Computed values

| crystal | space group | case | method | remark | result |
|---|---|---|---|---|---|
| Bi₃SbW₂O₁₂ | Cm | - | PET-OMAD-S (machine-learned potential) | doubtful: the cell and its end members may not have kept one structure | mixing enthalpy with respect to C2/m Bi₂WO₆ and C2/m Sb₂WO₆ -0.386 meV/atom |
| AuTlBr4 | C2/m | sheet, 1 layer | r²SCAN+rVV10 | - | electron affinity 5.63 eV |
| TiTaMo₂ | P4mm | neutral Mo-on-Ti antisite defect (Mo_Ti), calculated in a cell of 32 atoms | HSE06 | - | average DOS within approximately ±0.4 eV of the Fermi level 0.751 states/eV per atom |
| CaMn₂NAs | Cmcm | neutral Ca vacancy (V_Ca), calculated in a cell of 30 atoms | PBEsol | - | total spin moment ms of the cell 0.000 μ_B; largest on-site spin moment 1.861 μ_B |
| PbF3 | Fm-3m | (001) surface, 9.0 Å film | LDA | doubtful: it includes the strain energy of another functional's geometry | surface energy 0.21 J/m² |
| CaZnPb | P6₃mc | - | r²SCAN | - | ΔHf -0.49 eV atom⁻¹ |
| Pd2NiTe2 | Ibam | - | HSE06 | - | theoretical band gap 0.00 eV |
| perovskite Ti₃AlC | - | Al-site Nb (Nb_Al), Nb doping level: 25% | HSE03 | - | average DOS within approximately ±0.4 eV of the Fermi level 0.489 states/eV per atom |
| ScCu₆Si₂ | P4/mmm | neutral interstitial O (Oᵢ), 36 atoms per supercell, pure elements as reference | SevenNet-0 (machine-learned potential) | doubtful: it relaxed to a cell whose proportions differ from the given one's by over 8% | energy of formation -1.46 eV |
| AuSb4Te7 | P-3m1 | Bi substituting for Sb (site 2 of 2), 1 in 12 | HSE12 | - | average DOS within approximately ±0.4 eV of the Fermi level 0.246 states/eV per atom |
| α-Co | P6₃/mmc | substitutional Zr (Zr_Co), substituted fraction x = 1/36 | r²SCAN | - | a 2.492 angstrom; c 4.064 angstrom; average distance from the dopant site to its 12 nearest neighbors 2.604 angstrom; change in cell volume per atom 3.337 % |
| CoNiCu₃ | R3m | (112̄0) surface plane, 3.7 Å slab | HISS | doubtful | E_vac − EF 4.22 eV |